Simulation summary

compound, system, method, remark, "base-10 logarithm of the equilibrium fractional coverage of the intact adsorbate at 400 °C, without reactions"
amorphous SiO2 with 4.1 OH per nm², "MoO2Cl2 adsorbed on a full inhibitor layer of pivalic acid (bound by tBuCOOH + OH* → C5H9O2* + H2O; 2.8 per nm²), less one molecule per cell,, 1.45 nm² cell, gas at 10 Pa", transition-state theory on r2SCAN+rVV10, not checked against measurements; one patch of a glass that a learned potential made; the slab has a lower form; with estimated vibrations, -9.1